{"compound": "NiTaTe", "space_group": "P21/m", "method": "r²SCAN+rVV10", "atomic volume [A^3/atom]": 19.7}
{"compound": "Ti3S2Br4", "space_group": "Cm", "method": "r²SCAN", "ΔEf [eV per atom]": -1.45}